When gaseous Cu(nacnac)(PF3)⁺ (doublet, cation of: (N,N'-dimethyl-2,4-pentanediiminato)(trifluorophosphine)copper) is calculated with ωB97X-D3(BJ), the Cu-N distance (center to ligand) is 1.990 Å, the Cu-P distance is 2.151 Å, the N-Cu-N angle is 99 degrees, the smallest N-Cu-P angle is 130 degrees and the largest N-Cu-P angle is 131 degrees.

When the product complex of the gas-phase silylation Cu(dmap)2 + SiHCl3 → Cu(SiCl3)(dmap) + Hdmap (doublet; Hdmap: 1-dimethylamino-2-propanol, dmap: 1-dimethylamino-2-propoxide) is calculated with ωB97X-D3(BJ), the Cu-N distance (bond that the reaction breaks) is 2.16 Å, the Cu-N Mayer bond order (bond that the reaction breaks) is 0.49, the H-Si distance (bond that the reaction breaks) is 3.96 Å, the H-Si Mayer bond order (bond that the reaction breaks) is 0.00, the Cu-Si distance (bond that the reaction forms) is 2.33 Å and the Cu-Si Mayer bond order (bond that the reaction forms) is 0.89.

When gaseous Cu(nacnac)(CNMe) (name: (N,N'-dimethyl-2,4-pentanediiminato)(methyl isocyanide)copper) is calculated with ωB97X-D3(BJ), the Cu-N distance (center to ligand) is 1.954 Å, the Cu-C distance (center to ligand) is 1.850 Å, the C-Cu-N angle is 130 degrees and the N-Cu-N angle is 100 degrees.

We ran ωB97X-D3(BJ) on the product complex of the gas-phase ligand exchange Cu(iPr-amd) + BCl3 → CuCl + BCl2N(C(CH3)(NCH(CH3)2))(CH(CH3)2) (singlet; iPr-amd: N,N'-diisopropylacetamidinate) and found that its Cu-N distance (bond that the reaction breaks) is 2.81 Å, its Cu-N Mayer bond order (bond that the reaction breaks) is 0.00, its B-Cl distance (bond that the reaction breaks) is 4.59 Å, its B-Cl Mayer bond order (bond that the reaction breaks) is 0.00, its Cu-Cl distance (bond that the reaction forms) is 2.12 Å and its Cu-Cl Mayer bond order (bond that the reaction forms) is 0.86.